Calculated properties

Calculations on a neutral Te-on-Co antisite in Br1 Co1 Te1 (Pmmn) (24-atom cell) with BEEF-vdW yield a D(E) averaged from about 0.4 eV below to about 0.4 eV above E_F of 0.537 states/eV per atom, a M_tot per cell of 0.065 μ_B and a maximum site-projected spin moment of 0.054 μ_B.
With PET-OMat-S (machine-learned potential), we obtain for Mg on the Ti site in Au1 C1 Ti3 (Pm-3m) (1 in 21) a substitution energy E_sub of 1.35 eV.
Calculations on Ag5 Cu3 (C2/m) with DFT-HSE06 (remark: doubtful: it includes the strain energy of another functional's geometry) yield a formation energy per atom of 0.06 eV per atom.
With DFT-r2SCAN, we obtain for C3 Ga1 Nb2 Ti2 (P63/mmc) a D(E) averaged from about 0.4 eV below to about 0.4 eV above E_F of 0.426 states/eV per atom.
Calculations on the (110) surface of MgAu8Ga2 (C2/m) (7.7 Å film) with DFT-HSE06 (remark: doubtful: it includes the strain energy of another functional's geometry) yield an E_surf of 0.93 J/m^2.
Calculations on Ge on the Cd site in Cd1 Te1 (1 in 16) with SevenNet-l3i5 (machine-learned potential) yield a substitution energy E_sub of 1.29 eV.
Calculations on an In2 Te1(010) slab (Cmcm) (12.9 Å film) with DFT-HSE06 yield an electron work function of 4.48 eV.
Calculations on the (10-10) surface of CaSb (P63/mmc) (12.3 Å film) with revTPSS (remark: doubtful: it includes the strain energy of another functional's geometry) yield an E_surf of 0.46 J/m^2.
Calculations on Cd1 In3 Ir2 Sr4 (Cm) with DFT-r2SCAN yield a formation energy per atom of -0.43 eV per atom.
Calculations on Cu substituting for Pd (site 4 of 4) in YPd9In2 (P4/mmm) (1 in 18) with DFT-r2SCAN yield a D(E) averaged from about 0.4 eV below to about 0.4 eV above E_F of 0.541 states/eV per atom.
Calculations on In1 Ir2 O6 (P-31m) with DFT-PBEsol (remark: doubtful: the cell's symmetry or starting geometry may have kept it from a lower structure) yield a D(E) averaged from about 0.2 eV below to about 0.2 eV above E_F of 0.871 states/eV per atom, a near-E_F spin polarization of 16.56 % and a maximum site-projected spin moment of 0.224 μ_B.
With DFT-HSE06, we obtain for a neutral F interstitial in F6 Na1 Sr1 V1 (P312) (27-atom cell) (remark: doubtful) a theoretical largest energy gap near the Fermi level of 3.061 eV.
With DFT-HSE06, we obtain for ordered Ir2Si0.75Ge0.25 (Pm) a formation energy per atom of -0.52 eV per atom.
Calculations on a Pb3 Se1 Te2(001) slab (Immm) (13.4 Å film) with MGGAC yield an E_vac − E_CBM of 4.08 eV.
Calculations on the (11-20) surface of KGdS2 (R-3m) (4.0 Å film) with DFT-HSE06 yield an E_vac − E_CBM of 1.93 eV.
With DFT (LDA), we obtain for a 2D slab of S1 Te1 W1 (Pmma) (1 layer) an IP of 5.03 eV.
With vdW-DF2, we obtain for an Al3 Co1 Rh2(110) slab (P4/mmm) (8.3 Å film) an electron work function of 5.07 eV.
Calculations on Rb3 S2 Se2 Ta1 (Fmm2) with LAK yield a directionally averaged hole effective mass (harmonic mean) of 1.437 m_e.
Calculations on a neutral Co-on-Ga antisite in Co3 Ga3 Ge1 (R-3m) (28-atom cell, from the pure elements) with r2SCAN+rVV10 yield a defect formation energy of 0.54 eV.
Calculations on As substituting for P in KPO2F2 (Pnma) (1 in 4) with DFT-HSE06 yield a substitution energy E_sub of 4.09 eV.
Calculations on Al4 Cd1 P3 Sb1 Se1 (Pm) with PBEsol+D3(BJ) yield a theoretical band gap of 0.46 eV.
Calculations on a (100) slab of Pd2 Pt2 Sn1 (about 9 Å thick ({100} on the underlying tetragonal axes), with Co for the outermost Pd) with DFT-PBEsol yield a D(E) averaged from about 0.2 eV below to about 0.2 eV above E_F of 1.034 states/eV per atom, a near-E_F spin polarization of -52.55 % and a maximum site-projected spin moment of 1.967 μ_B.
With WC, we obtain for Ba1 S4 Sn1 Sr1 (P21/m) a theoretical band gap of 2.33 eV.
Calculations on a (100) film of FeCo4Ge (about 15 Å thick (on the ordered crystal's own axes), with Ni for the outermost Co) with DFT-PBEsol yield a D(E) averaged from about 0.2 eV below to about 0.2 eV above E_F of 1.087 states/eV per atom, a near-E_F spin polarization of -52.34 % and a maximum site-projected spin moment of 2.517 μ_B.
With DFT-r2SCAN, we obtain for Ti on the La site in rhombohedral perovskite LaAlO3 (1 in 8) (remark: doubtful: the run may have ended in a false, metastable or unconverged electronic or spin state) a maximum site-projected spin moment of 0.822 μ_B.
Calculations on a neutral vacancy on the Zr sublattice (17-fold site) in Ge3 O1 Zr5 (P63/mcm) (36-atom cell) with r2SCAN+D3(BJ)-ATM yield a D(E) averaged from about 0.4 eV below to about 0.4 eV above E_F of 0.399 states/eV per atom.
Calculations on Cd5 O1 S4 (I-4m2) with SevenNet-0 (machine-learned potential) yield an isotropic shear modulus μ (Hill approximation) of 15.12 GPa, a Young's modulus (Voigt–Reuss–Hill average) of 41.73 GPa, a c11 of 87.15 GPa, a c12 of 40.46 GPa, a c13 of 51.41 GPa and a c33 of 64.12 GPa.
Calculations on Co on the Cr site in B4 Cr1 Ta1 (P6/mmm) (1 in 4) with PBEsol+DMFT yield a maximum long-time d-shell magnetic moment in the paramagnetic phase of 1.108 μ_B and an instantaneous d-shell moment (maximum over sites) of 2.150 μ_B.
With DFT-r2SCAN, we obtain for Ir on the Rh site in H6 K1 Rh1 Sr1 (F-43m) (1 in 8) a theoretical largest energy gap near the Fermi level of 3.211 eV and a theoretical highest occupied to lowest unoccupied eigenvalue gap of 3.211 eV.
Calculations on a neutral Ru-on-Ti antisite (site 2 of 4) in Ti3Ru2 (P4/mmm) (40-atom cell, Ru-rich) with DFT-r2SCAN yield a defect formation energy of -2.12 eV.
Calculations on Mn substituting for Cd in Cu2CdGeTe4 (I-42m) (1 in 5) with r2SCAN+rVV10 (remark: doubtful: it includes the strain energy of another functional's geometry) yield a substitution energy E_sub of -0.04 eV.
Calculations on Sc2In3AlN6 (Cm) with DFT-r2SCAN yield a lattice parameter a of 16.61 Å, a b of 3.197 Å and a lattice parameter c of 5.544 Å.